Computed values

formula; system; method; remark; result
CHNH2* → CHNH* + H* step on a η2-CuAl(001) slab with Al/Cu termination, Miller indices referred to axes b < c < a; -; rev-vdW-DF2; not checked against measurements; energy of reaction with all species adsorbed separately -0.16 eV
Ir(CH2CHCH2)3* → Ir(CH2CHCH2)2(CH2CCH2)* + H* on Ir(111) precovered with 5.0 CH3C/nm²; simulation cell of 1.61 nm² in the surface plane; optB88-vdW//rev-vdW-DF2; this method puts whole depositions too far uphill; energy of reaction with all species adsorbed separately -1.74 eV
adsorbate-free α-Al2O3(0001); ligand transfer O* + PCl3 → O-PCl2* + Cl*, which hands Cl to a top Al atom (originally bonded to 3 O), lateral cell area of 1.37 nm²; ωB97M-V//r²SCAN+rVV10; not checked against measurements; reaction energy from the separated reactants to the product, at the best site found -1.97 eV
reaction Ta(N(CH3)2)5(NH2)* → Ta(HN(CH3)2)(N(CH3)2)4(NH)* on N-terminated ε-TaN(10-11); -; RPBE//rev-vdW-DF2; this method puts whole depositions too far uphill; energy of reaction with all species adsorbed separately -0.64 eV
the reaction Al(CH3)2Cl* + NiCl2* → Al(CH3)2Cl2* + NiCl* on Al-terminated NiAl(100); -; r²SCAN+rVV10//rev-vdW-DF2; this method puts whole depositions too far uphill; energy of reaction with all species adsorbed separately 0.48 eV
dimerized Si(100)-(2×1) with one terminal Si-H bond per dimer atom; "etch step (*Si)2(*SiH)SiH + H2O2(g) → (*Si)(*SiH)SiH(OH) + *Si(OH) (H2O2 breaking the Si-Si back bond; doped with As; As in place of a subsurface Si, two bonds from the site), periodic slab with a lateral area of 1.18 nm²"; rev-vdW-DF2//r²SCAN+rVV10; "not checked against measurements; a state is metallic, and so sensitive to the k-mesh; for very heavy doping, and the dopant's effect is uncertain by about 0.1 eV; other bonds change too"; reaction energy ΔE_r (product relative to isolated reactants) -3.95 eV
reaction Mo((CH3)3CN)2(N(CH3)2)2* → Mo((CH3)3CN)(N(CH3)2)2* + (CH3)3CN* on Si-terminated Mo3Si(110); -; optB88-vdW//rev-vdW-DF2; this method puts whole depositions too far uphill; energy of reaction with all species adsorbed separately -0.58 eV
amorphous Si44O66 cell representing SiOₓ at x = 1.5; reaction Si-Si + H2 → Si-H + H-Si of one molecule with one Si-Si bond, search over bonds of this kind, lowest result; rev-vdW-DF2 on r²SCAN+rVV10 geometries; "the same calculation in r2SCAN+rVV10 missed its lab check on reaction energies; the glass is a bond-switching model"; energy change on reaction, starting from the free gas and the gas-free glass (negative when favoured) -0.68 eV
adsorbed CH3NH2 splitting into adsorbed CH3 and NH2 on θ-CuAl2(101) (Al/Cu-terminated); -; RPBE//rev-vdW-DF2; not checked against measurements; energy of reaction with all species adsorbed separately -0.59 eV
pristine bixbyite In2O3(111); etch step COF2(g) → COF (on 1 In and 1 O) + F (on 2 In), with the surface's In-O parted (COF2 breaking its C-F bond), periodic slab with a lateral area of 1.78 nm²; RPBE//r²SCAN+rVV10; not checked against measurements; reaction energy ΔE_r (product relative to isolated reactants) -1.43 eV
the reaction Al(C2H5)2(Cp)* → Al(C2H5)2* + (Cp)* on Al/Ru-terminated RuAl(110); -; rev-vdW-DF2; "this method puts whole depositions too far uphill; an adsorbate's ring lies on the surface, and has nearly left its metal"; energy of reaction with all species adsorbed separately -0.25 eV
reaction Al(CH3CH(CH2)CH3)(Me-amd)* → Al(CH3CH(CH2)CH3)* + Me-amd* on Al-terminated Ni2Al3(10-11); Me-amd: N,N'-dimethylacetamidinate; optB88-vdW//rev-vdW-DF2; this method puts whole depositions too far uphill; energy of reaction with all species adsorbed separately 0.08 eV
the reaction cyclo[C(CH3)(SiH)CHCHCHCH]* → cyclo[C(CH3)(Si)CHCHCHCH]* + H* on Si-terminated ZrSi2(021) (axes c < a < b); -; r²SCAN+rVV10//rev-vdW-DF2; not checked against measurements; energy of reaction with all species adsorbed separately -0.55 eV
Cl-terminated m-HfO2(-111) (9.2 Cl nm⁻²); ligand transfer Cl* + Zn(CH3)2 → CH3* + ZnCl(CH3), which hands CH3 to a top Hf atom (originally bonded to 4 O and 3 Cl), lateral cell area of 1.31 nm²; HSE06-D3(BJ)//r²SCAN+rVV10; "not checked against measurements; a far lower form of the product probably exists; includes the strain of a crowded layer; the product has a lower form"; "ΔE (separated reactants → separated products) 1.44 eV; E_des of the gaseous product 1.05 eV"
the reaction SiH2Cl2* → SiHCl2* + H* on Si-terminated NbSi2(10-12) precovered with 3.9 N(CH3)2 per nm²; 1.53 nm² cell; optB88-vdW//rev-vdW-DF2; "not checked against measurements; an adsorbed state may be short-lived; it may split as it lands; the surface itself rearranges; the layer rearranges into a higher form than its reference, and a lower one may exist"; energy of reaction with all species adsorbed separately -0.04 eV
the reaction acac* + HCOOH* → Hacac* + HCOO* on Rh(100); Hacac: acetylacetone (enol), acac: acetylacetonate; r²SCAN+rVV10//rev-vdW-DF2; not checked against measurements; energy of reaction with all species adsorbed separately -0.80 eV
clean rutile GeO2(110) surface; "etch step *GeBr + HBr(g) → *GeBr-Br + H (on 1 O) (HBr splitting its H-Br bond; once the site has reacted with 1 HBr), periodic slab with a lateral area of 1.07 nm²"; HSE06-D3(BJ)//r²SCAN+rVV10; "not checked against measurements; other bonds change too; sensitive to the slab's thickness"; reaction energy ΔE_r (product relative to isolated reactants) -1.55 eV
otherwise adsorbate-free Ge(001)-(2×1); "reaction PH* → P* + H* (decomposition of an adsorbed fragment; the group's H moves to a surface Ge atom that is bonded to its site) bridging neighbouring atoms of two dimers in one row (Ge and Ge), 2.56 nm² slab cell"; rev-vdW-DF2//r²SCAN+rVV10; "not checked against measurements; the surface rearranged as it relaxed"; reaction energy to the product at the most stable site found -0.09 eV
dissociation of adsorbed OH into adsorbed H and O on Hf/N-terminated HfN(100); -; rev-vdW-DF2; not checked against measurements; energy of reaction with all species adsorbed separately 0.21 eV
reaction AlH(CH3)2* → Al(CH3)2* + H* on Al-terminated γ-TiAl(110) precovered with 3.7 CH3CH(CH3)O per nm²; simulation cell of 1.37 nm² in the surface plane; RPBE//rev-vdW-DF2; "this method puts whole depositions too far uphill; an adsorbed state may be short-lived; the layer rearranges into a higher form than its reference, and a lower one may exist; the search may have missed a lower arrangement of the layer"; energy of reaction with all species adsorbed separately -0.73 eV
reaction Ni(Me-amd)* + H* → Ni* + HMe-amd* on Ni/Si-terminated NiSi(010) (axes b < a < c); HMe-amd: N,N'-dimethylacetamidine, Me-amd: N,N'-dimethylacetamidinate; RPBE//rev-vdW-DF2; this method puts whole depositions too far uphill; energy of reaction with all species adsorbed separately 0.36 eV
elementary step CH3C(C)NCCHN* → CH3C(C)NC* + HCN* on CoAl(110) (Al/Co termination) precovered with 2.2 I per nm²; simulation cell of 0.91 nm² in the surface plane; RPBE//rev-vdW-DF2; not checked against measurements; energy of reaction with all species adsorbed separately -0.69 eV
hydrogenated amorphous silicon carbonitride (SiCN:H) with 21% H (modelled as Si46N32C26H28); reaction Si-H + HBr → Si-Br + H2 of one molecule with one Si-H bond, at one 1.49 Å bond picked for a low product, with the attacked Si bonded to 1 H, 2 N and 1 C, and the leaving H to 1 Si; r²SCAN+rVV10; "this method missed its lab check on reaction energies; the glass is a bond-switching model; this glass's gap and easiest reactions may be those of defects"; reaction energy (relative to the gas-phase molecule and pristine glass, by-product in the gas phase, negative if exothermic) -1.18 eV
elementary step Al(CH3)3* → Al(CH3)2* + CH3* on Al3Sc(111) (Al/Sc termination) precovered with 8.6 Cl per nm²; simulation cell of 1.16 nm² in the surface plane; rev-vdW-DF2; "this method puts whole depositions too far uphill; the layer rearranges into a higher form than its reference, and a lower one may exist"; energy of reaction with all species adsorbed separately -0.48 eV
bond scission in CH3OH* to give CH3* and OH* on Mo(110) with a pre-existing PF3 adlayer of density 3.6 nm⁻²; simulation cell of 1.12 nm² in the surface plane; rev-vdW-DF2; not checked against measurements; energy of reaction with all species adsorbed separately -1.85 eV
SiCl2CH3(a) → CH3(a) + SiCl2(a), Ti5Si3(0001), Si/Ti termination; -; optB88-vdW//rev-vdW-DF2; "not checked against measurements; the program warned about an electronic state"; energy of reaction with all species adsorbed separately -0.51 eV
amorphous Si3N4 with 4.3 NH2 and 4.3 NH per nm²; etch step (*N)2(*NH)Si(NH2) + HF(g) + NH3(g) → (*N)2(*NH)SiF + NH3(g) + NH3(g) (HF replacing NH2, with NH3 as the proton's relay), at the Si that starts bonded to N at 1.71, N at 1.71, N at 1.81 and N at 1.85 Å, whose 1.71 Å bond breaks, 1.16 nm² cell; rev-vdW-DF2//r²SCAN+rVV10; "not checked against measurements; its edge-sharing tetrahedra may be unusually reactive; one patch of a glass that a learned potential made; one site of one small amorphous model; the surface is metastable, as it has a lower form"; "ΔE_rxn with reactants and products at infinite separation -0.89 eV; energy of reaction from infinitely separated reactants to surface-bound products prior to desorption -1.63 eV; ΔE for desorbing both volatile reaction products 0.74 eV"
amorphous SiO2 with 4.1 OH/nm²; "reaction O-H* + O-SiF3* → (O)2SiF2* + HF (later ligand exchange; following O-H* + SiF4 → O-SiF3* + HF; the grafted Si is bonded to one O of the surface), 1.45 nm² slab cell"; RPBE//r²SCAN+rVV10; "not checked against measurements; one patch of a glass that a learned potential made"; "reaction energy to the separated products 0.65 eV; E_rxn, adsorbed final state, no desorption 0.64 eV; product desorption energy 0.01 eV"
reaction Al(N(CH3)2)* → Al* + N(CH3)2* on Al-terminated D023-ZrAl3(110); -; optB88-vdW//rev-vdW-DF2; this method puts whole depositions too far uphill; energy of reaction with all species adsorbed separately -0.57 eV
the reaction SiH3N(CH3)2* → N(CH3)2* + SiH3* on Si-terminated HfSi(210) (axes b < c < a); -; RPBE//rev-vdW-DF2; not checked against measurements; energy of reaction with all species adsorbed separately -0.01 eV
five-coordinate site of α-AlF3(01-12); ligand transfer F* + SiCl(CH3)3 → Cl* + SiF(CH3)3, which hands Cl to a top Al atom (originally bonded to 5 F), lateral cell area of 1.92 nm²; RPBE//r²SCAN+rVV10; "not checked against measurements; the ligand ends on another atom"; energy change from the most tightly bound state found to the separated products 0.68 eV
elementary step CH3C(CH)O* → CH3CCH* + O* at the Co/Si-terminated (110) surface of CoSi2; -; rev-vdW-DF2; not checked against measurements; energy of reaction with all species adsorbed separately -1.07 eV